compound & symmetry & case & functional & result \\
\hline
Nb5S2 & I4/mmm & - & r²SCAN & median-to-maximum ratio of the plasma frequencies along the three principal axes 1; solar absorptance α_s (flat surface) 38 %; visible light transmittance of a film 10 nm thick 21 %; Q_LSP (−ε′/ε″) at 633 nm 0.16; optical reflectivity at a wavelength of 633 nm 59 %; reflectivity difference ΔR between polarisations at λ = 633 nm 9 points \\
Ba2GeP2 & P2_1/c & - & r²SCAN+rVV10 & bulk modulus B_0 42 GPa \\
Ti3ZnO(1 1 0) surface & Pm-3m & - & GGA-PBEsol & γ_surf 2.14 J/m² \\
Y2PbTe & R-3m & - & r²SCAN+rVV10 & bulk modulus B_0 58 GPa \\
Ho4Ir7Ge6 & Im-3m & - & r²SCAN & theoretical density 14.05 g/cm³; energy relative to competing phases -97 meV per atom; N(E_F) 0.30 per eV per atom \\
calcium polonide & Fm-3m & - & DD-RSH-CAM with spin-orbit coupling & calculated E_g^dir − E_g (DD-RSH-CAM) 0.30 eV \\
Nb8AlC4 & C2/m & - & r²SCAN & net magnetization 0.00 μB/atom \\
RbZn4P3 & P4/mmm & - & derived from AMSET without the carriers' screening of phonons (r²SCAN's bands fitted to HSE06's, with spin-orbit coupling), and from the phonons' Boltzmann equation (r²SCAN+rVV10) & ZT_max (n-type, T = 900 K, κ_ph scaled from 300 K) 0.525 \\
trivanadium tetrasulfide & C2/m & - & r²SCAN & net magnetization 0.00 μB/atom \\
Mg3TeSe2 & Cmc2_1 & temperature: 300 & r²SCAN & lattice contribution to the thermal conductivity at 300 K, maximized over direction (Boltzmann equation, r2SCAN functional) 11.02 W/(m·K); average lattice thermal conductivity κ_L at 300 K without isotope scattering (Boltzmann transport equation, r2SCAN) 10.08 W/(m·K); Γ_4ph/Γ_total of heat-carrying phonons at 300 K (r2SCAN, BTE) 13.2 %; κ-weighted median phonon MFP (r2SCAN, BTE, 300 K) 97.8 nm; lattice thermal conductivity along the a axis at 300 K from the Boltzmann transport equation with r2SCAN 8.54 W/(m·K); b-axis lattice thermal conductivity at 300 K from the Boltzmann transport equation with r2SCAN 9.15 W/(m·K) \\
GaAl2N3 & Cmc21 & - & DD-r²SCANH with spin-orbit coupling & excess of the smallest direct bandgap over the fundamental bandgap at the DD-r2SCANH level 0.00 eV \\
Mg2Ag5 & C2/c & (51-1) surface & r²SCAN & γ_surf 0.96 J/m² \\